{"formula": "amorphous Ta2O5 surface at a coverage of 4.7 OH per nm²", "case": "surface O atom (bonded to 2 Ta, and to Ti of the adsorbate; 1.7 Å below the adsorbate-free surface's top heavy atom; one of 2 alike) beside the adsorbed product of the step O-H* + TiCl4 → O-TiCl3* + HCl, coverage 0.79 per nm²", "xc": "r²SCAN ΔSCF on r²SCAN+rVV10 geometries", "remark": "its lab check passed, but had no case like this; one small patch, and a learned potential made the glass; the surface is metastable, as it has a lower form; the product may have lower forms", "core-level O 1s binding energy (from the vacuum level of the adsorbate-free surface, calibrated to one measured line) [eV]": 535.15, "core-level O 1s binding-energy shift (relative to the substrate's own line) [eV]": -0.08, "initial-state part of the O 1s shift (relative to the substrate's own line) [eV]": 0.02, "final-state (screening) part of the O 1s shift (relative to the substrate's own line) [eV]": -0.10}
{"formula": "gaseous AlMe2(iBu)", "case": "name: isobutyldimethylaluminium", "xc": "binary-encounter-Bethe (BEB) theory on G0W0 levels//ωB97X-D3(BJ)", "remark": "not checked against measurements", "electron energy at the peak of the ionization cross section [eV]": 68}
{"formula": "orthorhombic PbZrO3", "sg": "Pbam", "case": "substitutional vanadium on the Pb site, on the 4h site with 8 O neighbours at a mean 2.73 Å", "xc": "r²SCAN with HSE06 band edges", "remark": "this method missed its lab check on levels", "zero phonon line (hole capture at charge +1) [eV]": 2.03, "relaxation energy (hole capture at charge +1) [eV]": 1.20, "mean phonon energy (hole capture at charge +1) [meV]": 62, "lower bound on the Huang Rhys factor (hole capture at charge +1)": 19.4, "classical barrier to nonradiative capture (hole capture at charge +1) [eV]": 0.14, "emission width at 300 K (hole capture at charge +1) [eV]": 0.70}
{"formula": "AlF3", "case": "lattice F atom given an initial recoil energy, α-AlF3 structure, bonded to 2 Al, 176-atom cell at 0 K, kicked about 3° off [11-20], 39° from pointing at a bonded neighbour, on a line that passes 0.2 Å from the F atom 4.8 Å ahead, one trajectory after a recoil of 22.6 eV", "xc": "RPBE on r²SCAN geometries", "remark": "not checked against measurements", "energy stored in the relaxed damage [eV]": 5.57}
{"formula": "amorphous indium gallium zinc oxide with an atomic ratio of In:Ga:Zn = 5:1:6", "case": "O atom (bonded to 4 In; 2.96 Å from the defect) at an O vacancy holding one H (charge +1; as H on metal; the missing O was bonded to 3 In; nearest metals In at 2.1 Å, In at 2.3 Å, In at 2.5 Å, Zn at 3.4 Å and In at 3.5 Å)", "xc": "HSE06 on r²SCAN geometries", "remark": "such values missed their lab check; a learned potential made the glass", "quadrupole coupling C_Q of ¹⁷O [MHz]": 3.46}
{"formula": "a-Ga-Zn-O (cation ratio Ga:Zn = 2:1)", "case": "O atom (bonded to 3 Ga at 1.86 to 1.92 Å), defect-free, quenched sample 8", "xc": "r²SCAN with semicore states", "remark": "such values missed their lab check; a learned potential made the glass", "quadrupole coupling C_Q of ¹⁷O [MHz]": 6.29}
{"formula": "a-In-Zn-O (cation ratio In:Zn = 5:1)", "case": "O atom (bonded to 4 In at 2.14 to 2.26 Å), defect-free, quenched sample 6", "xc": "LAK on r²SCAN geometries", "remark": "such values missed their lab check; a learned potential made the glass", "quadrupole coupling C_Q of ¹⁷O [MHz]": 2.34}
{"formula": "the gas-phase reaction Ru(C2H5)Cp(CO)2 + SiF(OH)(OSiH3)2 → Ru(OSiF(OSiH3)2)Cp(CO)2 + C2H6", "case": "second reactant: a molecular model of a silanol beside a fluoride; surface modeled: silica", "xc": "ωB97M-V//ωB97X-D3(BJ)", "Eckart tunneling factor at the highest transition state (100 °C)": 1.8, "Eckart tunneling factor at the highest transition state (200 °C)": 1.4, "Eckart tunneling factor at the highest transition state (300 °C)": 1.3, "Eckart tunneling factor at the highest transition state (400 °C)": 1.2}